Relaxed structures from a DFT study of GaMe3 adsorbed on β-Si3N4(0001) with 6.0 Cl and 6.0 NH per nm²

They can include metastable forms and reference structures, such as a clean host or a free molecule. Learned potentials proposed many of the starting structures, and made any amorphous part.

A slab (C3Cl9GaH36N60Si45), relaxed in r2SCAN+rVV10 with the first 60 atoms held:
154
Lattice="13.1581 0 0 -6.5791 11.3953 0 0 0 30" pbc="T T F"
H 10.907 0.976 5
H 6.859 1.361 5
H 1.971 1.461 5
H 4.328 4.775 5
H 0.28 5.159 5
H 8.55 5.26 5
H -2.251 8.573 5
H 6.859 8.957 5
H 1.971 9.058 5
H 4.546 1.866 5.36
H -0.657 2.727 5.36
H 9.268 3.005 5.359
H -2.033 5.664 5.36
H 5.922 6.525 5.36
H 2.689 6.803 5.359
H 4.546 9.463 5.36
H -0.657 10.323 5.36
H -3.89 10.602 5.359
N 8.772 0 6.197
Si 10.487 0.212 6.197
Si 7.731 1.379 6.197
Si 1.52 2.207 6.197
N -0.203 2.392 6.197
N 4.609 2.426 6.197
N 8.752 2.779 6.197
N 2.193 3.798 6.197
Si 3.908 4.011 6.197
Si 1.152 5.177 6.197
Si 8.099 6.006 6.197
N -1.97 6.225 6.197
N 6.376 6.191 6.197
N 2.173 6.577 6.197
N -4.386 7.597 6.197
Si -2.672 7.809 6.197
Si 7.731 8.975 6.197
Si 1.52 9.804 6.197
N -0.203 9.989 6.197
N 4.609 10.023 6.197
N -4.406 10.375 6.197
N 4.386 0 7.649
N 10.985 1.02 7.649
N 1.97 1.372 7.649
N 6.782 1.406 7.649
Si 5.059 1.591 7.649
Si -1.152 2.42 7.649
Si 9.251 3.586 7.649
N -2.193 3.799 7.649
N 4.406 4.818 7.649
N 0.203 5.205 7.649
N 8.549 5.171 7.649
Si -1.52 5.389 7.649
Si 5.427 6.218 7.649
Si 2.672 7.384 7.649
N 4.386 7.597 7.649
N -2.173 8.617 7.649
N 1.97 8.969 7.649
N 6.782 9.003 7.649
Si 5.059 9.188 7.649
Si -1.152 10.017 7.649
Si -3.908 11.183 7.649
N 8.772 0 9.105
Si 10.488 0.205 9.097
Si 7.736 1.384 9.098
Si 1.513 2.21 9.097
N -0.214 2.389 9.097
N 4.617 2.419 9.098
N 8.755 2.79 9.098
N 2.193 3.799 9.105
Si 3.909 4.004 9.099
Si 1.156 5.183 9.099
Si 8.092 6.008 9.098
N -1.961 6.217 9.098
N 6.365 6.187 9.098
N 2.176 6.588 9.098
N -4.386 7.597 9.105
Si -2.669 7.803 9.099
Si 7.736 8.981 9.098
Si 1.512 9.806 9.098
N -0.215 9.985 9.098
N 4.617 10.016 9.097
N -4.404 10.387 9.097
N 10.969 1.026 10.548
N 1.983 1.383 10.549
N 6.785 8.986 10.549
N 4.386 0 10.649
N 6.785 1.389 10.551
Si 5.069 1.587 10.558
Si -1.16 2.414 10.557
Si 9.249 3.597 10.558
N -2.193 3.799 10.648
N 4.389 4.825 10.551
N 0.207 5.188 10.551
N 8.562 5.182 10.551
Si -1.51 5.387 10.558
Si 5.419 6.212 10.558
Si 2.669 7.395 10.558
N 4.386 7.597 10.649
N -2.19 8.623 10.551
N 1.983 8.981 10.551
Si 5.069 9.185 10.557
Si -1.16 10.009 10.558
Si -3.909 11.193 10.557
N -0.14 2.392 11.921
N 4.578 2.481 11.922
N 8.72 2.725 11.922
N 6.438 6.19 11.922
N -2 6.279 11.924
N 2.141 6.525 11.924
N -0.142 9.987 11.924
N 4.578 10.079 11.922
N -4.438 10.321 11.922
Si 10.463 0.221 11.989
Si 7.734 1.356 11.993
Si 1.538 2.224 11.989
Si 3.886 4.02 11.993
Si 1.155 5.155 11.994
Si 8.116 6.02 11.993
Si -2.693 7.818 11.994
Si 7.735 8.951 11.99
Si 1.537 9.819 11.994
N 8.771 0.001 12.059
N 2.194 3.799 12.059
N -4.387 7.596 12.06
H 4.582 1.954 12.787
H -0.594 2.67 12.783
H 9.174 2.992 12.787
H -2 5.752 12.787
H 5.98 6.451 12.787
H 2.598 6.789 12.787
H 4.565 9.547 12.783
H -0.599 10.25 12.788
H -3.971 10.575 12.783
Cl 10.968 1.109 13.788
Cl 2.053 1.343 13.789
Cl 6.723 1.35 13.797
Cl 4.386 4.898 13.797
Cl 0.144 5.143 13.797
Cl 8.627 5.148 13.797
Cl -2.199 8.7 13.798
Cl 2.054 8.949 13.797
Cl 6.716 8.946 13.791
H 0.032 2.461 15.82
H -4.503 10.157 15.839
H 4.439 10.233 15.821
Ga -0.014 0.026 16.616
H 2.569 0.25 16.669
C -0.427 1.946 16.668
H 11.661 2.152 16.665
H 5.47 9.072 16.678
C 5.111 10.102 16.672
C -4.723 10.821 16.678
H 0.006 2.387 17.57
H -4.56 10.237 17.589
H 4.51 10.261 17.572

A slab (C3Cl9GaH36N60Si45), relaxed in r2SCAN+rVV10 with the first 60 atoms held:
154
Lattice="13.1581 0 0 -6.5791 11.3953 0 0 0 30" pbc="T T F"
H 10.907 0.976 5
H 6.859 1.361 5
H 1.971 1.461 5
H 4.328 4.775 5
H 0.28 5.159 5
H 8.55 5.26 5
H -2.251 8.573 5
H 6.859 8.957 5
H 1.971 9.058 5
H 4.546 1.866 5.36
H -0.657 2.727 5.36
H 9.268 3.005 5.359
H -2.033 5.664 5.36
H 5.922 6.525 5.36
H 2.689 6.803 5.359
H 4.546 9.463 5.36
H -0.657 10.323 5.36
H -3.89 10.602 5.359
N 8.772 0 6.197
Si 10.487 0.212 6.197
Si 7.731 1.379 6.197
Si 1.52 2.207 6.197
N -0.203 2.392 6.197
N 4.609 2.426 6.197
N 8.752 2.779 6.197
N 2.193 3.798 6.197
Si 3.908 4.011 6.197
Si 1.152 5.177 6.197
Si 8.099 6.006 6.197
N -1.97 6.225 6.197
N 6.376 6.191 6.197
N 2.173 6.577 6.197
N -4.386 7.597 6.197
Si -2.672 7.809 6.197
Si 7.731 8.975 6.197
Si 1.52 9.804 6.197
N -0.203 9.989 6.197
N 4.609 10.023 6.197
N -4.406 10.375 6.197
N 4.386 0 7.649
N 10.985 1.02 7.649
N 1.97 1.372 7.649
N 6.782 1.406 7.649
Si 5.059 1.591 7.649
Si -1.152 2.42 7.649
Si 9.251 3.586 7.649
N -2.193 3.799 7.649
N 4.406 4.818 7.649
N 0.203 5.205 7.649
N 8.549 5.171 7.649
Si -1.52 5.389 7.649
Si 5.427 6.218 7.649
Si 2.672 7.384 7.649
N 4.386 7.597 7.649
N -2.173 8.617 7.649
N 1.97 8.969 7.649
N 6.782 9.003 7.649
Si 5.059 9.188 7.649
Si -1.152 10.017 7.649
Si -3.908 11.183 7.649
N 8.772 0 9.104
Si 10.488 0.205 9.098
Si 7.736 1.384 9.098
Si 1.512 2.21 9.096
N -0.215 2.389 9.098
N 4.617 2.418 9.098
N 8.755 2.79 9.098
N 2.192 3.799 9.106
Si 3.909 4.004 9.098
Si 1.156 5.183 9.099
Si 8.092 6.008 9.099
N -1.961 6.217 9.098
N 6.365 6.187 9.097
N 2.175 6.588 9.098
N -4.386 7.597 9.105
Si -2.669 7.802 9.099
Si 7.736 8.981 9.098
Si 1.513 9.806 9.098
N -0.214 9.986 9.098
N 4.617 10.016 9.098
N -4.404 10.387 9.097
N 1.983 1.383 10.548
N 4.389 4.825 10.549
N 4.386 0 10.648
N 10.968 1.025 10.55
N 6.785 1.389 10.551
Si 5.069 1.587 10.558
Si -1.161 2.412 10.558
Si 9.248 3.596 10.558
N -2.193 3.799 10.649
N 0.207 5.187 10.552
N 8.563 5.182 10.551
Si -1.51 5.386 10.559
Si 5.419 6.212 10.557
Si 2.67 7.396 10.557
N 4.386 7.597 10.647
N -2.189 8.622 10.551
N 1.983 8.98 10.55
N 6.786 8.988 10.551
Si 5.069 9.185 10.558
Si -1.159 10.009 10.558
Si -3.908 11.192 10.556
N -0.141 2.392 11.924
N 4.577 2.481 11.921
N 8.72 2.724 11.923
N 6.439 6.192 11.921
N -1.998 6.279 11.925
N 2.143 6.525 11.923
N -0.142 9.987 11.923
N 4.577 10.077 11.922
N -4.434 10.319 11.921
Si 10.464 0.22 11.993
Si 7.734 1.355 11.994
Si 1.537 2.229 11.982
Si 3.889 4.022 11.993
Si 1.156 5.157 11.995
Si 8.117 6.02 11.994
Si -2.693 7.818 11.995
Si 7.735 8.952 11.993
Si 1.537 9.818 11.994
N 8.771 -0.001 12.059
N 2.194 3.8 12.065
N -4.386 7.596 12.06
H 4.597 1.96 12.789
H -0.597 2.654 12.788
H 9.177 2.988 12.786
H -2.005 5.75 12.787
H 5.981 6.454 12.785
H 2.601 6.789 12.786
H 4.58 9.55 12.786
H -0.599 10.248 12.787
H -3.949 10.555 12.777
Cl 10.967 1.1 13.792
Cl 2.062 1.324 13.78
Cl 6.721 1.349 13.797
Cl 4.392 4.902 13.791
Cl 0.148 5.149 13.801
Cl 8.627 5.146 13.796
Cl -2.198 8.702 13.797
Cl 2.048 8.945 13.797
Cl 6.725 8.952 13.798
H -0.58 2.865 15.823
H 2.435 4.284 16.22
H -4.853 10.74 16.325
H 3.367 0.001 16.498
H 12.267 1.275 16.546
H 3.827 3.212 16.462
C -0.319 2.197 16.648
Ga 1.62 1.893 16.7
C 2.817 3.444 16.802
C 2.34 0.07 16.862
H -0.637 2.698 17.567
H 2.887 3.774 17.843
H -4.232 11.168 17.915

A slab (C3Cl9GaH36N60Si45), relaxed in r2SCAN+rVV10 with the first 60 atoms held:
154
Lattice="13.1581 0 0 -6.5791 11.3953 0 0 0 30" pbc="T T F"
H 10.907 0.976 5
H 6.859 1.361 5
H 1.971 1.461 5
H 4.328 4.775 5
H 0.28 5.159 5
H 8.55 5.26 5
H -2.251 8.573 5
H 6.859 8.957 5
H 1.971 9.058 5
H 4.546 1.866 5.36
H -0.657 2.727 5.36
H 9.268 3.005 5.359
H -2.033 5.664 5.36
H 5.922 6.525 5.36
H 2.689 6.803 5.359
H 4.546 9.463 5.36
H -0.657 10.323 5.36
H -3.89 10.602 5.359
N 8.772 0 6.197
Si 10.487 0.212 6.197
Si 7.731 1.379 6.197
Si 1.52 2.207 6.197
N -0.203 2.392 6.197
N 4.609 2.426 6.197
N 8.752 2.779 6.197
N 2.193 3.798 6.197
Si 3.908 4.011 6.197
Si 1.152 5.177 6.197
Si 8.099 6.006 6.197
N -1.97 6.225 6.197
N 6.376 6.191 6.197
N 2.173 6.577 6.197
N -4.386 7.597 6.197
Si -2.672 7.809 6.197
Si 7.731 8.975 6.197
Si 1.52 9.804 6.197
N -0.203 9.989 6.197
N 4.609 10.023 6.197
N -4.406 10.375 6.197
N 4.386 0 7.649
N 10.985 1.02 7.649
N 1.97 1.372 7.649
N 6.782 1.406 7.649
Si 5.059 1.591 7.649
Si -1.152 2.42 7.649
Si 9.251 3.586 7.649
N -2.193 3.799 7.649
N 4.406 4.818 7.649
N 0.203 5.205 7.649
N 8.549 5.171 7.649
Si -1.52 5.389 7.649
Si 5.427 6.218 7.649
Si 2.672 7.384 7.649
N 4.386 7.597 7.649
N -2.173 8.617 7.649
N 1.97 8.969 7.649
N 6.782 9.003 7.649
Si 5.059 9.188 7.649
Si -1.152 10.017 7.649
Si -3.908 11.183 7.649
N 8.772 0 9.104
Si 10.488 0.205 9.098
Si 7.736 1.384 9.098
Si 1.513 2.21 9.096
N -0.214 2.389 9.098
N 4.617 2.418 9.098
N 8.755 2.79 9.098
N 2.193 3.799 9.105
Si 3.909 4.004 9.098
Si 1.156 5.183 9.099
Si 8.092 6.008 9.098
N -1.961 6.217 9.098
N 6.365 6.187 9.097
N 2.175 6.588 9.098
N -4.386 7.597 9.105
Si -2.67 7.803 9.099
Si 7.735 8.98 9.098
Si 1.513 9.806 9.098
N -0.214 9.986 9.098
N 4.617 10.016 9.097
N -4.404 10.387 9.097
N 10.967 1.026 10.549
N 1.984 1.383 10.547
N 4.388 4.825 10.549
N 4.386 0 10.647
N 6.785 1.389 10.55
Si 5.069 1.587 10.557
Si -1.162 2.413 10.557
Si 9.248 3.596 10.558
N -2.194 3.799 10.649
N 0.206 5.187 10.552
N 8.563 5.182 10.55
Si -1.51 5.386 10.559
Si 5.419 6.212 10.557
Si 2.669 7.395 10.558
N 4.386 7.597 10.647
N -2.19 8.622 10.551
N 1.983 8.98 10.55
N 6.785 8.988 10.551
Si 5.069 9.185 10.558
Si -1.159 10.009 10.558
Si -3.908 11.192 10.556
N -0.141 2.391 11.922
N 4.577 2.481 11.921
N 8.719 2.724 11.922
N 6.438 6.193 11.921
N -1.999 6.28 11.924
N 2.14 6.525 11.923
N -0.142 9.987 11.923
N 4.577 10.078 11.921
N -4.434 10.319 11.92
Si 10.463 0.221 11.992
Si 7.733 1.355 11.993
Si 1.536 2.229 11.981
Si 3.888 4.022 11.992
Si 1.154 5.156 11.995
Si 8.117 6.021 11.993
Si -2.693 7.818 11.995
Si 7.734 8.952 11.993
Si 1.537 9.818 11.994
N 8.77 -0.001 12.058
N 2.194 3.8 12.062
N -4.386 7.597 12.06
H 4.597 1.961 12.788
H -0.598 2.653 12.787
H 9.178 2.987 12.786
H -2.006 5.75 12.787
H 5.981 6.456 12.785
H 2.598 6.789 12.787
H 4.577 9.551 12.785
H -0.599 10.247 12.788
H -3.947 10.553 12.776
Cl 10.965 1.104 13.789
Cl 2.063 1.324 13.778
Cl 6.719 1.348 13.796
Cl 4.39 4.903 13.79
Cl 0.144 5.142 13.8
Cl 8.629 5.146 13.795
Cl -2.199 8.704 13.797
Cl 2.049 8.946 13.797
Cl 6.725 8.954 13.798
H -0.641 2.766 15.991
H 2.303 4.303 16.15
H -4.583 10.738 16.333
H 12.402 1.039 16.388
H 3.572 0.15 16.473
H 3.765 3.374 16.534
Ga 1.666 1.877 16.701
C -0.294 1.986 16.671
C 2.718 3.528 16.798
C 2.549 0.125 16.856
H -0.658 2.25 17.669
H 2.687 3.913 17.822
H -3.974 11.227 17.909

A slab (C3Cl9GaH36N60Si45), relaxed in r2SCAN+rVV10 with the first 60 atoms held:
154
Lattice="13.1581 0 0 -6.5791 11.3953 0 0 0 30" pbc="T T F"
H 10.907 0.976 5
H 6.859 1.361 5
H 1.971 1.461 5
H 4.328 4.775 5
H 0.28 5.159 5
H 8.55 5.26 5
H -2.251 8.573 5
H 6.859 8.957 5
H 1.971 9.058 5
H 4.546 1.866 5.36
H -0.657 2.727 5.36
H 9.268 3.005 5.359
H -2.033 5.664 5.36
H 5.922 6.525 5.36
H 2.689 6.803 5.359
H 4.546 9.463 5.36
H -0.657 10.323 5.36
H -3.89 10.602 5.359
N 8.772 0 6.197
Si 10.487 0.212 6.197
Si 7.731 1.379 6.197
Si 1.52 2.207 6.197
N -0.203 2.392 6.197
N 4.609 2.426 6.197
N 8.752 2.779 6.197
N 2.193 3.798 6.197
Si 3.908 4.011 6.197
Si 1.152 5.177 6.197
Si 8.099 6.006 6.197
N -1.97 6.225 6.197
N 6.376 6.191 6.197
N 2.173 6.577 6.197
N -4.386 7.597 6.197
Si -2.672 7.809 6.197
Si 7.731 8.975 6.197
Si 1.52 9.804 6.197
N -0.203 9.989 6.197
N 4.609 10.023 6.197
N -4.406 10.375 6.197
N 4.386 0 7.649
N 10.985 1.02 7.649
N 1.97 1.372 7.649
N 6.782 1.406 7.649
Si 5.059 1.591 7.649
Si -1.152 2.42 7.649
Si 9.251 3.586 7.649
N -2.193 3.799 7.649
N 4.406 4.818 7.649
N 0.203 5.205 7.649
N 8.549 5.171 7.649
Si -1.52 5.389 7.649
Si 5.427 6.218 7.649
Si 2.672 7.384 7.649
N 4.386 7.597 7.649
N -2.173 8.617 7.649
N 1.97 8.969 7.649
N 6.782 9.003 7.649
Si 5.059 9.188 7.649
Si -1.152 10.017 7.649
Si -3.908 11.183 7.649
N 8.772 0.001 9.105
Si 10.491 0.206 9.102
Si 7.737 1.384 9.098
Si 1.509 2.211 9.097
N -0.214 2.395 9.097
N 4.617 2.417 9.099
N 8.756 2.791 9.101
N 2.193 3.799 9.106
Si 3.909 4.003 9.098
Si 1.156 5.183 9.099
Si 8.093 6.008 9.099
N -1.96 6.219 9.098
N 6.366 6.184 9.097
N 2.174 6.589 9.098
N -4.385 7.598 9.106
Si -2.669 7.804 9.099
Si 7.735 8.982 9.098
Si 1.514 9.808 9.097
N -0.214 9.987 9.097
N 4.616 10.014 9.093
N -4.404 10.388 9.098
N 10.977 1.023 10.544
N 1.984 8.984 10.549
N 6.783 8.987 10.548
N 1.968 1.382 10.555
N 6.787 1.387 10.552
Si 5.072 1.587 10.558
Si -1.166 2.411 10.555
Si 9.251 3.601 10.56
N -2.19 3.803 10.649
N 4.388 4.821 10.552
N 0.208 5.193 10.554
N 8.564 5.187 10.553
Si -1.509 5.391 10.559
Si 5.417 6.21 10.554
Si 2.67 7.399 10.555
N 4.385 7.592 10.637
N -2.188 8.625 10.552
Si 5.063 9.182 10.552
Si -1.156 10.012 10.559
Si -3.911 11.195 10.558
N 4.385 0.001 10.651
N -0.159 2.392 11.938
N 4.573 2.478 11.923
N 8.722 2.735 11.929
N 6.434 6.195 11.92
N -2.003 6.282 11.925
N 2.146 6.53 11.924
N -0.131 9.996 11.921
N 4.562 10.062 11.908
N -4.441 10.327 11.924
Si 10.504 0.242 12.027
Si 7.746 1.357 11.99
Si 1.526 2.228 11.992
Si 3.881 4.016 11.992
Si 1.157 5.165 11.995
Si 8.113 6.029 11.993
Si -2.694 7.821 11.993
Si 7.732 8.957 11.988
Si 1.553 9.838 11.987
N 8.788 0.014 12.068
N 2.187 3.801 12.062
N -4.388 7.604 12.062
H 4.569 1.948 12.785
H -0.574 2.829 12.754
H 9.033 3.117 12.812
H -2.009 5.753 12.789
H 5.974 6.448 12.785
H 2.606 6.796 12.786
H 4.574 9.529 12.768
H -0.587 10.257 12.786
H -3.962 10.57 12.782
C 11.031 0.939 13.668
H 12.098 0.798 13.842
Cl 2.045 1.349 13.797
Cl 6.729 1.374 13.799
H 10.767 1.986 13.832
Cl 4.385 4.894 13.797
Cl 0.141 5.146 13.794
Cl 8.619 5.167 13.801
Cl -2.192 8.707 13.794
Cl 2.053 8.958 13.801
Cl 6.723 8.96 13.802
H 10.464 0.329 14.384
Cl 10.828 3.729 16.149
H 8.623 1.074 16.22
H 0.409 1.791 16.316
H 13.083 0.08 16.366
Ga 11.062 1.607 16.626
C -0.242 1.066 16.801
C 9.36 0.732 16.947
H 2.863 11.041 16.895
H 0.022 1.017 17.86
H 9 1.003 17.941

A slab (C3Cl9GaH36N60Si45), relaxed in r2SCAN+rVV10 with the first 60 atoms held:
154
Lattice="13.1581 0 0 -6.5791 11.3953 0 0 0 30" pbc="T T F"
H 10.907 0.976 5
H 6.859 1.361 5
H 1.971 1.461 5
H 4.328 4.775 5
H 0.28 5.159 5
H 8.55 5.26 5
H -2.251 8.573 5
H 6.859 8.957 5
H 1.971 9.058 5
H 4.546 1.866 5.36
H -0.657 2.727 5.36
H 9.268 3.005 5.359
H -2.033 5.664 5.36
H 5.922 6.525 5.36
H 2.689 6.803 5.359
H 4.546 9.463 5.36
H -0.657 10.323 5.36
H -3.89 10.602 5.359
N 8.772 0 6.197
Si 10.487 0.212 6.197
Si 7.731 1.379 6.197
Si 1.52 2.207 6.197
N -0.203 2.392 6.197
N 4.609 2.426 6.197
N 8.752 2.779 6.197
N 2.193 3.798 6.197
Si 3.908 4.011 6.197
Si 1.152 5.177 6.197
Si 8.099 6.006 6.197
N -1.97 6.225 6.197
N 6.376 6.191 6.197
N 2.173 6.577 6.197
N -4.386 7.597 6.197
Si -2.672 7.809 6.197
Si 7.731 8.975 6.197
Si 1.52 9.804 6.197
N -0.203 9.989 6.197
N 4.609 10.023 6.197
N -4.406 10.375 6.197
N 4.386 0 7.649
N 10.985 1.02 7.649
N 1.97 1.372 7.649
N 6.782 1.406 7.649
Si 5.059 1.591 7.649
Si -1.152 2.42 7.649
Si 9.251 3.586 7.649
N -2.193 3.799 7.649
N 4.406 4.818 7.649
N 0.203 5.205 7.649
N 8.549 5.171 7.649
Si -1.52 5.389 7.649
Si 5.427 6.218 7.649
Si 2.672 7.384 7.649
N 4.386 7.597 7.649
N -2.173 8.617 7.649
N 1.97 8.969 7.649
N 6.782 9.003 7.649
Si 5.059 9.188 7.649
Si -1.152 10.017 7.649
Si -3.908 11.183 7.649
Si 10.489 0.206 9.098
Si 7.736 1.382 9.098
Si 1.511 2.207 9.101
N -0.215 2.391 9.093
N 4.618 2.417 9.102
N 8.752 2.79 9.097
N 2.194 3.797 9.104
Si 3.909 4.003 9.099
Si 1.158 5.18 9.097
Si 8.091 6.008 9.098
N -1.96 6.218 9.098
N 6.364 6.188 9.099
N 2.177 6.587 9.097
N -4.386 7.597 9.106
Si -2.669 7.803 9.099
Si 7.739 8.982 9.097
Si 1.514 9.804 9.099
N -0.213 9.983 9.098
N 4.619 10.015 9.098
N -4.399 10.383 9.097
N 2.194 11.394 9.106
N 10.97 1.027 10.549
N 1.977 1.378 10.543
N 0.209 5.185 10.549
N 6.789 1.385 10.553
Si 5.071 1.583 10.56
Si -1.159 2.42 10.552
Si 9.248 3.599 10.554
N 10.961 3.802 10.637
N 4.386 4.824 10.552
N 8.559 5.184 10.552
Si -1.506 5.384 10.555
Si 5.417 6.209 10.558
Si 2.669 7.39 10.559
N -2.186 8.618 10.554
N 1.984 8.977 10.552
N 6.792 9 10.554
Si 5.072 9.185 10.558
Si -1.157 10.006 10.559
Si -3.909 11.199 10.554
N -2.191 11.39 10.649
N 4.387 7.597 10.651
N -0.147 2.413 11.908
N 4.586 2.474 11.929
N 8.727 2.725 11.92
N 6.438 6.196 11.923
N -1.997 6.272 11.925
N 2.143 6.51 11.921
N -0.138 9.989 11.925
N 4.585 10.078 11.924
N -4.428 10.337 11.938
Si 10.47 0.22 11.988
Si 7.743 1.355 11.993
Si 1.536 2.176 12.027
Si 3.88 4.008 11.991
Si 1.165 5.131 11.987
Si 8.117 6.026 11.992
Si -2.685 7.81 11.995
Si 7.745 8.96 11.991
Si 1.54 9.818 11.993
N 2.197 3.777 12.069
N -4.381 7.601 12.062
N 2.2 11.393 12.062
H 4.761 2.013 12.813
H -0.614 2.668 12.768
H 9.176 2.998 12.785
H -1.996 5.742 12.787
H 5.981 6.465 12.785
H 2.598 6.774 12.786
H 4.555 9.541 12.781
H -0.593 10.26 12.789
H -3.844 10.479 12.753
C 1.877 1.372 13.668
H 1.221 0.519 13.841
H 2.915 1.078 13.832
Cl 10.976 1.093 13.802
Cl 6.744 1.347 13.801
Cl 4.404 4.88 13.8
Cl 0.152 5.139 13.801
Cl 8.625 5.15 13.797
Cl -2.194 8.701 13.794
Cl 2.057 8.94 13.794
Cl 6.724 8.949 13.797
H 1.633 2.169 14.382
Cl 4.38 0.191 16.159
H 3.092 3.413 16.207
H -5.214 10.122 16.328
H -6.476 11.375 16.335
Ga 2.409 1.014 16.629
C -5.542 11.049 16.795
C 2.457 2.928 16.948
H 1.461 3.371 16.915
H 2.888 3.119 17.933
H -5.737 10.858 17.852
